* fourth intermediate in the aqueous cleavage of the Si-N bond of Si(NH2)3-NHSiH3 (a cluster model of silicon nitride) by water (helped by NH4⁺), 3 further explicit waters, etchant at 1 mol/L, associative path; at this point: adduct: ωB97M-V/SMD//B3LYP-D4 Si-N Wiberg bond order (bond to the leaving group) 0.52, intrinsic atomic orbital charge on the central Si 1.72 e, intrinsic atomic orbital charge on the leaving N -0.98 e, Si-O Wiberg bond order (new bond) 0.96
* the first transition state in the aqueous cleavage of the Si-N bond of Si(NH2)2F-NHSiH3 (a cluster model of silicon nitride) by OH⁻, 4 further explicit waters, etchant at 1 mol/L, associative path; at this point: Si-O forms: ωB97M-V/SMD//B3LYP-D4 Si-N Wiberg bond order (bond to the leaving group) 0.79, intrinsic atomic orbital charge on the central Si 1.84 e, intrinsic atomic orbital charge on the leaving N -1.20 e, Si-O Wiberg bond order (forming bond) 0.08
* silicon nitride cluster model Si(NHSiH$_{3}$)$_{2}$(OH)-NHSiH$_{3}$ in the second intermediate state of its Si–N bond-breaking reaction with H$_{2}$SO$_{4}$ in water, 3 further explicit waters, etchant at 1 mol/L, its parts already together, associative path; at this point: adduct: ωB97M-V/SMD//B3LYP-D4 Si-N Wiberg bond order (bond to the leaving group) 0.41, intrinsic atomic orbital charge on the central Si 1.74 e, intrinsic atomic orbital charge on the leaving N -0.93 e
* second transition state in the aqueous cleavage of the Si-N bond of Si(NHSiH3)3-NH2 (a cluster model of silicon nitride) by water, 3 further explicit waters, in pure water, associative path; at this point: Si-N breaks: ωB97M-V/SMD//B3LYP-D4 Si-N Wiberg bond order (bond to the leaving group) 0.19, intrinsic atomic orbital charge on the central Si 1.74 e, intrinsic atomic orbital charge on the leaving N -0.81 e